Compound & Symmetry & Method & Result \\
\hline
Ir2MgLa3 & Ibam & r2SCAN & mean Bader basin volume (La) 25.0 Å³; mean Bader basin volume (Mg) 14.7 Å³; mean Bader basin volume (Ir) 39.8 Å³ \\
MoCrAlO6 & P42nm & r²SCAN+U & mean Bader basin volume (Al) 3.2 Å³; mean Bader basin volume (Cr) 7.6 Å³; mean Bader basin volume (Mo) 8.3 Å³; mean Bader basin volume (O) 11.8 Å³ \\
SrAu2P & I-4m2 & r2SCAN & mean Bader basin volume (Sr) 18.6 Å³; mean Bader basin volume (Au) 27.7 Å³; mean Bader basin volume (P) 18.1 Å³ \\
ZnHgBa2O2Se2 & P3m1 & r2SCAN & mean Bader basin volume (Ba) 26.7 Å³; mean Bader basin volume (Hg) 25.7 Å³; mean Bader basin volume (Zn) 15.0 Å³; mean Bader basin volume (O) 17.6 Å³; mean Bader basin volume (Se) 33.0 Å³ \\
Pu3InK4O12 & P-1 & r²SCAN+U & mean Bader basin volume (K) 17.8 Å³; mean Bader basin volume (In) 12.2 Å³; mean Bader basin volume (Pu) 14.0 Å³; mean Bader basin volume (O) 14.7 Å³ \\
Sc3AsOS & P21/m & r2SCAN & mean Bader basin volume (Sc) 12.4 Å³; mean Bader basin volume (As) 33.4 Å³; mean Bader basin volume (O) 12.4 Å³; mean Bader basin volume (S) 27.0 Å³ \\
Al2CuPd4Y & R-3m & r2SCAN & mean Bader basin volume (Y) 15.1 Å³; mean Bader basin volume (Pd) 22.1 Å³; mean Bader basin volume (Cu) 11.0 Å³; mean Bader basin volume (Al) 7.9 Å³ \\
PdCa2P & P21/m & r2SCAN & mean Bader basin volume (Ca) 14.8 Å³; mean Bader basin volume (Pd) 31.0 Å³; mean Bader basin volume (P) 31.1 Å³ \\